Computed values

Thallium replacing indium at the intrinsic stacking fault on the (111) plane in indium monoarsenide (space group F4̄3m, cubic) (q = 0, with respect to the same defect in the bulk) was studied in r2SCAN (VASP) (remark: not checked against measurements), where its site energy (0.4 Å from the fault's middle towards the cation face, in hexagonal stacking) equals 0.008 eV, its site energy (3.1 Å from the fault's middle towards the anion face, in hexagonal stacking) equals 0.000 eV, its site energy (4.0 Å from the fault's middle towards the cation face, in cubic stacking) equals 0.009 eV and its site energy (11.1 Å from the fault's middle towards the cation face, in cubic stacking) equals 0.000 eV.

Scandium replacing gallium at the intrinsic stacking fault on the (111) plane in gallium monophosphide (space group F4̄3m, cubic) (q = 0, with respect to the same defect in the bulk) was studied in PBEsol on rescaled r2SCAN geometries (VASP) (remark: not checked against measurements), where its site energy (0.4 Å from the fault's middle towards the cation face, in hexagonal stacking) equals -0.106 eV and its site energy (2.8 Å from the fault's middle towards the anion face, in hexagonal stacking) equals -0.054 eV.

Ag in an interstitial site at the coherent twin boundary with (111) twin plane in germanium (space group Fd3̄m, cubic) (charge state +1, relative to its most stable bulk site) was studied in r2SCAN (VASP) (remark: not checked against measurements), where its site energy (0.0 Å from the fault's middle, beside 6 Ge) equals -0.235 eV, its site energy (2.9 Å from the fault's middle, beside 4 Ge) equals -0.029 eV, its site energy (3.7 Å from the fault's middle, beside 4 Ge) equals -0.021 eV and its site energy (7.0 Å from the fault's middle, beside 4 Ge) equals 0.002 eV.

Within PBEsol on rescaled r2SCAN geometries (VASP), interstitial H at the intrinsic stacking fault on (111) in GaAs (space group F-43m) (charge +1, relative to its lowest site in the bulk on the polar fault's lower-energy side) (remark: not checked against measurements; uncertain by about 0.005 eV from the potential step across the fault) is found to have a site energy (1.7 Å from the fault's middle towards the cation face, beside 1 As) of -0.054 eV.

Substitutional Ga on the Si site at the (3,1) single Shockley stacking fault on the (0001) plane in carborundum (space group P6₃mc, hexagonal) (4H host, Zhdanov sequence running toward the Si-terminated surface, -1 charge state, energy zero at its bulk hexagonal site on the polar SF's lower-energy side) was studied in HSE06 on r2SCAN geometries (VASP) (remark: not checked against measurements; uncertain by about 0.005 eV from the potential step across the fault), where its site energy (0.9 Å from the fault's middle towards the anion face, in cubic stacking) equals 0.017 eV and its site energy (1.6 Å from the fault's middle towards the cation face, in hexagonal stacking) equals -0.065 eV.

Within PBEsol on rescaled r2SCAN geometries (VASP), zinc replacing ruthenium at the intrinsic stacking fault on the (111) plane in elemental ruthenium (space group Fm3̄m, cubic) (ΔE = E(site) − E(bulk site)) (remark: not checked against measurements; the reference site may not be converged) is found to have a site energy (1.1 Å from the fault's middle, in hexagonal stacking) of 0.366 eV, a site energy (3.2 Å from the fault's middle, in cubic stacking) of 0.078 eV and a site energy (5.4 Å from the fault's middle, in cubic stacking) of -0.084 eV.

Within RPBE on rescaled PBEsol geometries, the In solute atom at the (100) surface of copper (space group Fm3̄m, cubic) ((9 1̄ 1) vicinal without reconstruction, 11.4 Å wide terraces separated by steps running along [011], In–In spacing 7.6 Å parallel to the steps, with respect to In replacing an outermost-layer Cu atom midway between steps) (remark: not checked against measurements) is found to have a site energy (in place of a step-edge Cu atom) of -0.05 eV, a site energy (in place of a top-layer Cu atom at the step's foot) of 0.24 eV, a site energy (attached to the step as an adatom, with the extra Cu atom at the bulk's energy) of 0.02 eV and a site energy (as an adatom on the terrace, with the extra Cu atom at the bulk's energy) of 0.27 eV.

The Ni solute atom at the (111) surface of elemental rhodium (space group Fm3̄m, cubic) (unreconstructed vicinal (332) surface, close-packed B-type steps (triangular microfacet), terrace width 12.3 Å, one Ni per 8.0 Å of step length, relative to Ni substituting for a surface Rh atom at the terrace center) was studied in GGA-PBEsol (remark: not checked against measurements), where its site energy (in place of a step-edge Rh atom) equals -0.16 eV, its site energy (in place of a top-layer Rh atom at the step's foot) equals 0.16 eV, its site energy (attached to the step as an adatom, with the extra Rh atom at the bulk's energy) equals 0.23 eV and its site energy (as an adatom on the terrace, with the extra Rh atom at the bulk's energy) equals 1.07 eV.

C on P's site at the coherent twin boundary on (111) in InP (space group F-43m) (a rotation twin, charge -1, relative to its site in the bulk on the polar fault's lower-energy side) was studied in r2SCAN (VASP) (remark: not checked against measurements; uncertain by about 0.005 eV from the potential step across the fault), where its site energy (1.3 Å from the fault's middle towards the cation face, in hexagonal stacking) equals 0.026 eV, its site energy (2.1 Å from the fault's middle towards the anion face, in cubic stacking) equals 0.011 eV, its site energy (4.7 Å from the fault's middle towards the cation face, in cubic stacking) equals 0.016 eV and its site energy (5.6 Å from the fault's middle towards the anion face, in cubic stacking) equals -0.001 eV.

Zinc replacing aluminum at the intrinsic stacking fault on the (111) plane in aluminum monophosphide (space group F4̄3m, cubic) (net charge -1, measured from its energy in the bulk on whichever side of the polar fault is lower in energy) was studied in PBEsol on rescaled r2SCAN geometries (VASP) (remark: not checked against measurements; uncertain by about 0.005 eV from the potential step across the fault), where its site energy (0.4 Å from the fault's middle towards the cation face, in hexagonal stacking) equals 0.036 eV, its site energy (2.8 Å from the fault's middle towards the anion face, in hexagonal stacking) equals 0.001 eV and its site energy (5.9 Å from the fault's middle towards the anion face, in cubic stacking) equals -0.003 eV.

Within PBEsol on rescaled r2SCAN geometries (VASP), tin replacing indium at the intrinsic stacking fault on the (111) plane in indium monoantimonide (space group F4̄3m, cubic) (net charge +1, measured from its energy in the bulk on whichever side of the polar fault is lower in energy) (remark: not checked against measurements; uncertain by about 0.005 eV from the potential step across the fault) is found to have a site energy (0.5 Å from the fault's middle towards the cation face, in hexagonal stacking) of -0.003 eV and a site energy (3.3 Å from the fault's middle towards the anion face, in hexagonal stacking) of 0.006 eV.

Within PBEsol on rescaled r2SCAN geometries (VASP), interstitial Ni at the (111) extrinsic stacking fault in elemental silicon (space group Fd3̄m, cubic) (charge state 0, relative to its most stable bulk site) (remark: not checked against measurements) is found to have a site energy (1.7 Å from the fault's middle, beside 6 Si) of -0.095 eV and a site energy (3.1 Å from the fault's middle, beside 2 Si) of -0.369 eV.

The Au solute atom at the (111) surface of nickel (space group Fm3̄m, cubic) (unreconstructed vicinal (332) surface, close-packed B-type steps (triangular microfacet), terrace width 11.3 Å, one Au per 7.3 Å of step length, relative to Au substituting for a surface Ni atom at the terrace center) was studied in GGA-PBEsol (remark: not checked against measurements), where its site energy (in place of a step-edge Ni atom) equals -0.21 eV, its site energy (in place of a top-layer Ni atom at the step's foot) equals 0.59 eV, its site energy (attached to the step as an adatom, with the extra Ni atom at the bulk's energy) equals 0.07 eV and its site energy (as an adatom on the terrace, with the extra Ni atom at the bulk's energy) equals 0.77 eV.

Within RPBE on rescaled r2SCAN geometries (VASP), Cu substituting for Al at the (111) coherent twin boundary in aluminium (space group Fm3̄m, cubic) (ΔE = E(site) − E(bulk site)) (remark: not checked against measurements) is found to have a site energy (0.0 Å from the fault's middle, in hexagonal stacking) of 0.024 eV, a site energy (2.3 Å from the fault's middle, in cubic stacking) of 0.028 eV and a site energy (4.6 Å from the fault's middle, in cubic stacking) of -0.014 eV.

Hafnium replacing silver at the intrinsic stacking fault on the (111) plane in metallic silver (space group Fm3̄m, cubic) (ΔE = E(site) − E(bulk site)) was studied in PBEsol on rescaled r2SCAN geometries (VASP) (remark: not checked against measurements), where its site energy (1.2 Å from the fault's middle, in hexagonal stacking) equals 0.025 eV and its site energy (3.6 Å from the fault's middle, in cubic stacking) equals 0.002 eV.

Thallium replacing aluminum at the intrinsic stacking fault on the (111) plane in aluminium nitride (space group F4̄3m, cubic) (q = 0, with respect to the same defect in the bulk) was studied in r2SCAN (VASP) (remark: not checked against measurements), where its site energy (0.3 Å from the fault's middle towards the cation face, in hexagonal stacking) equals 0.268 eV, its site energy (2.2 Å from the fault's middle towards the anion face, in hexagonal stacking) equals 0.098 eV, its site energy (2.8 Å from the fault's middle towards the cation face, in cubic stacking) equals 0.170 eV, its site energy (4.7 Å from the fault's middle towards the anion face, in cubic stacking) equals -0.003 eV and its site energy (12.3 Å from the fault's middle towards the anion face, in cubic stacking) equals -0.001 eV.

Within r2SCAN (VASP), S substituting for As at the (111) coherent twin boundary in boron monoarsenide (space group F4̄3m, cubic) (rotation twin, charge state +1, relative to the same bulk site on the lower-energy side of the polar boundary) (remark: not checked against measurements; uncertain by about 0.005 eV from the potential step across the fault) is found to have a site energy (1.1 Å from the fault's middle towards the cation face, in hexagonal stacking) of 0.049 eV, a site energy (1.7 Å from the fault's middle towards the anion face, in cubic stacking) of 0.003 eV, a site energy (3.8 Å from the fault's middle towards the cation face, in cubic stacking) of 0.034 eV, a site energy (4.5 Å from the fault's middle towards the anion face, in cubic stacking) of -0.002 eV and a site energy (6.6 Å from the fault's middle towards the cation face, in cubic stacking) of 0.029 eV.

Ge on P's site at the coherent twin boundary on (111) in BP (space group F-43m) (a rotation twin, charge -1, relative to its site in the bulk on the polar fault's lower-energy side) was studied in HSE06 on r2SCAN geometries (VASP) (remark: not checked against measurements; uncertain by about 0.005 eV from the potential step across the fault), where its site energy (1.0 Å from the fault's middle towards the cation face, in hexagonal stacking) equals -0.085 eV and its site energy (1.6 Å from the fault's middle towards the anion face, in cubic stacking) equals 0.016 eV.

Within PBEsol on rescaled r2SCAN geometries (VASP), the Sc vacancy at the coherent twin boundary on (111) in Al3Sc (space group Pm-3m) (a mirror twin, relative to its site in the bulk) (remark: not checked against measurements; the reference site may not be converged) is found to have a site energy (0.0 Å from the fault's middle, beside 12 Al) of -0.090 eV and a site energy (2.3 Å from the fault's middle, beside 12 Al) of -0.145 eV.